Compound, Space group, Functional, Mixing energy relative to TaB and NbB in the Fm3̄m structure [meV/atom]
cubic ordered Ta₀.₇₅Nb₀.₂₅B, Pm3̄m, RPA@r2SCAN, -6.441